At the DFT (r2SCAN) level, NaTlSe2S (Cm) shows an average electron effective mass of 0.34 m₀.